Simulation summary

| Compound | Space group | Case | Method | Remark | Result |
|---|---|---|---|---|---|
| trigonal SrLaZn₂Si₂ | No. 164 | - | SevenNet-l3i5 (machine-learned potential) | - | volume 23.4 A^3/atom |
| TaVTi2Se8 | P-1 | - | r2SCAN+rVV10 | - | net magnetic moment μ 0.17 Bohr magnetons per atom |
| Mn2CoSi | F-43m | on the lattice of Mn2CoZn | r2SCAN+rVV10 | - | net magnetic moment μ 2.20 Bohr magnetons per atom |
| NiRuF6 | P312 | - | PET-OMat-S (machine-learned potential) | - | lowest optical-branch frequency at the BZ center (negative for an imaginary mode) 138.5 cm⁻¹ |
| Ruddlesden–Popper Sr₄V₃O₁₀ | - | - | PBEsol | not the ground state; doubtful | volume 11.8 A^3/atom |
| cubic Cu₄Al | No. 198 | biaxially strained by +2% in the (110) plane | PBEsol | - | computed Eg 0.00 eV |
| trigonal CsZnInCl₆ | No. 149 | - | optPBE-vdW | - | volume 32.1 A^3/atom |
| triclinic NaZn₂AlSe₄ | No. 1 | - | LDA | doubtful: it includes the strain energy of another functional's geometry | ΔEf -0.76 eV/atom |